Simulation summary

Compound, System, Theory, Remark, Result
In-Ga-O in the amorphous phase (In:Ga at. ratio 1:2), "O atom (bonded to 3 Ga; 3.76 Å from the defect) at interstitial H (charge -1; as a hydroxyl; nearest metals In at 2.5 Å, In at 2.5 Å, Ga at 2.5 Å, Ga at 2.6 Å and In at 2.6 Å)", LAK on r2SCAN geometries, "such values missed their lab check; a learned potential made the glass; metals trap two of the electrons, and in HSE06 such forms are almost never as stable as charge +1", C_Q (e²qQ/h) of ¹⁷O 3.95 MHz
amorphous InGaZnO_x (In/Ga/Zn molar ratio 5/1/3), "O atom (bonded to 1 In, 1 Ga and 2 Zn; 3.06 Å from the defect) at an O vacancy holding one H (charge -1; as H on metal; the missing O was bonded to 2 In and 2 Zn; nearest metals In at 1.6 Å, In at 2.0 Å, Zn at 2.1 Å, Zn at 3.2 Å and Zn at 3.5 Å)", LAK on r2SCAN geometries, "such values missed their lab check; a learned potential made the glass; metals trap two of the electrons, and in HSE06 such forms are almost never as stable as charge +1", C_Q (e²qQ/h) of ¹⁷O -3.39 MHz
amorphous In2O3, "O atom (bonded to 4 In; 3.65 Å from the defect) at an O vacancy (charge 0; the missing O was bonded to 3 In; nearest metals In at 1.9 Å, In at 2.0 Å, In at 2.3 Å, In at 2.5 Å and In at 3.4 Å)", HSE06 on r2SCAN geometries, "such values missed their lab check; a learned potential made the glass; it may ionize in a larger cell; includes a lasting rearrangement of the glass; the sign means little, as η is near 1", C_Q (e²qQ/h) of ¹⁷O 1.91 MHz
In-Zn-O in the amorphous phase (In:Zn at. ratio 5:1), "O atom (bonded to 3 In and 1 Zn at 2.09 to 2.32 Å), defect-free, quenched sample 5", LAK on r2SCAN geometries, such values missed their lab check; a learned potential made the glass, C_Q (e²qQ/h) of ¹⁷O 1.42 MHz
amorphous In-Ga-Zn oxide (In:Ga:Zn = 3:1:2), "O atom (bonded to 2 In and 1 Zn; 2.62 Å from the defect) at an O vacancy (charge 0; the missing O was bonded to 2 In, 1 Ga and 1 Zn; nearest metals In at 1.7 Å, Ga at 1.8 Å, In at 2.7 Å, Zn at 2.7 Å and Ga at 3.6 Å)", HSE06 on r2SCAN geometries, such values missed their lab check; a learned potential made the glass, C_Q (e²qQ/h) of ¹⁷O 4.48 MHz
underdense amorphous InGaZnO4 of density 5.53 g/cm³, "O atom (bonded to 3 In and 1 Zn; 3.21 Å from the defect) at an O vacancy with one H 3.2 Å away (charge -1; as H on metal; the missing O was bonded to 3 In and 1 Ga; the metals nearest to the vacant site are Zn at 1.4 Å, In at 1.8 Å, In at 2.3 Å, Ga at 3.0 Å and Ga at 3.5 Å)", r²SCAN, "such values missed their lab check; a learned potential made the glass; metals trap two of the electrons, and in HSE06 such forms are almost never as stable as charge +1; includes a lasting rearrangement of the glass", C_Q (e²qQ/h) of ¹⁷O -1.77 MHz; EFG asymmetry parameter η 0.31
amorphous InGaZnO_x (In/Ga/Zn molar ratio 1/4/1), "O atom (bonded to 2 Ga and 1 Zn at 1.85 to 1.94 Å), defect-free, quenched sample 8", r2SCAN with semicore states, such values missed their lab check; a learned potential made the glass, C_Q (e²qQ/h) of ¹⁷O 4.61 MHz
amorphous In-Ga-Zn oxide (In:Ga:Zn = 2:1:3), "O atom (bonded to 1 In and 3 Zn at 1.90 to 2.20 Å), defect-free, quenched sample 3", LAK on r2SCAN geometries, such values missed their lab check; a learned potential made the glass, C_Q (e²qQ/h) of ¹⁷O -1.84 MHz
amorphous In-Ga oxide (In:Ga = 2:1), "O atom (bonded to 3 In and 1 Ga; 3.03 Å from the defect) at an O vacancy holding one H (charge +1; as H on metal; the missing O was bonded to 4 In; nearest metals In at 2.2 Å, In at 2.2 Å, In at 2.4 Å, In at 2.6 Å and In at 3.6 Å)", r²SCAN, such values missed their lab check; a learned potential made the glass, C_Q (e²qQ/h) of ¹⁷O 2.96 MHz; EFG asymmetry parameter η 0.69
amorphous In-Ga oxide (In:Ga = 1:5), "O atom (bonded to 1 In and 2 Ga; 2.91 Å from the defect) (the lower in coupling of 2 such) at an O vacancy (charge +2; the missing O was bonded to 1 In and 2 Ga; nearest metals In at 1.9 Å, Ga at 2.0 Å, Ga at 2.6 Å, Ga at 2.7 Å and In at 3.3 Å)", LAK on r2SCAN geometries, "such values missed their lab check; a learned potential made the glass; includes a lasting rearrangement of the glass; the sign means little, as η is near 1", C_Q (e²qQ/h) of ¹⁷O -3.74 MHz
amorphous InGaZnO_x (In/Ga/Zn molar ratio 1/1/4), "O atom (bonded to 2 In and 2 Zn at 1.94 to 2.20 Å), defect-free, quenched sample 5", r2SCAN with semicore states, such values missed their lab check; a learned potential made the glass, C_Q (e²qQ/h) of ¹⁷O 3.37 MHz
In-Ga-O in the amorphous phase (In:Ga at. ratio 3:1), "O atom (bonded to 3 In and 1 Ga; 3.00 Å from the defect) at an O vacancy holding two H (charge +2; as one H on metal and a hydroxyl; the missing O was bonded to 2 In and 2 Ga; nearest metals Ga at 1.8 Å, In at 2.4 Å, Ga at 2.4 Å, In at 2.4 Å and Ga at 3.4 Å)", LAK on r2SCAN geometries, such values missed their lab check; a learned potential made the glass, C_Q (e²qQ/h) of ¹⁷O -3.25 MHz
amorphous InGaZnO_x (In/Ga/Zn molar ratio 3/2/1), "O atom (bonded to 2 In and 2 Zn; 3.47 Å from the defect) at interstitial H (charge -1; as H on metal; nearest metals In at 1.8 Å, In at 1.9 Å, Zn at 3.0 Å, In at 3.2 Å and Ga at 3.2 Å)", HSE06 on r2SCAN geometries, such values missed their lab check; a learned potential made the glass; usually not the lowest form at this charge; includes a lasting rearrangement of the glass, C_Q (e²qQ/h) of ¹⁷O -3.23 MHz
amorphous InGaZnO_x (In/Ga/Zn molar ratio 2/3/1), "O atom (bonded to 2 In, 1 Ga and 1 Zn; 3.10 Å from the defect) at an O vacancy holding one H (charge +1; as H on metal; the missing O was bonded to 2 In and 2 Ga; nearest metals Ga at 1.9 Å, In at 2.3 Å, Ga at 2.5 Å, In at 2.8 Å and Ga at 3.6 Å)", LAK on r2SCAN geometries, such values missed their lab check; a learned potential made the glass, C_Q (e²qQ/h) of ¹⁷O -2.16 MHz
Ga-Zn-O in the amorphous phase (Ga:Zn at. ratio 1:1), "O atom (bonded to 3 Ga; 2.49 Å from the defect) at an O vacancy holding two H (charge 0; as two H on metals; the missing O was bonded to 2 Ga and 1 Zn; nearest metals Ga at 1.7 Å, Ga at 2.0 Å, Zn at 2.4 Å, Zn at 3.0 Å and Zn at 3.3 Å)", LAK on r2SCAN geometries, such values missed their lab check; a learned potential made the glass, C_Q (e²qQ/h) of ¹⁷O 5.78 MHz
amorphous Ga-Zn oxide (Ga:Zn = 1:2), "O atom (bonded to 2 Ga and 1 Zn; 2.81 Å from the defect) at interstitial H (charge -1; as H on metal; nearest metals Ga at 1.6 Å, Ga at 2.4 Å, Zn at 3.0 Å, Zn at 3.2 Å and Zn at 3.3 Å)", r²SCAN, such values missed their lab check; a learned potential made the glass; usually not the lowest form at this charge; includes a lasting rearrangement of the glass, C_Q (e²qQ/h) of ¹⁷O 4.72 MHz; EFG asymmetry parameter η 0.77